an O vacancy near the interface of amorphous Hf0.5Zr0.5O2 on amorphous SiO2, 0.3 Å into the amorphous Hf0.5Zr0.5O2 from interface 1, at a site bonded to 1 Si + 1 Zr
functional: TASK
remark: one site in one model; a metastable level in HSE06; a lower structure may be missing; the same calculation in HSE06 missed its lab check
thermodynamic charge-state transition energy (+2/+1) measured from the valence band top of amorphous Hf0.5Zr0.5O2: 3.96 eV